Calculated properties

W2Ni (Cmmm)
functional: r2SCAN
computed VBM–CBM gap: 0.00 eV

orthorhombic Ru3PtAl4 (Pmmm)
functional: BLYP
computed VBM–CBM gap: 0.00 eV